Simulation summary

Sb2AsPO10 (C2) (+1.5% uniaxial strain along [001]) was studied in PET-OMAD-S (machine-learned potential), where its E_strain equals 1.931 meV per atom and its tension-positive uniaxial stress equals 3.121 GPa.
TiSiO4 (#216) (sheared by +3.6% between the [110] and [001] axes) was studied in PW91 (remark: doubtful: it includes the strain energy of another functional's geometry), where its E_strain equals 4.072 meV per atom.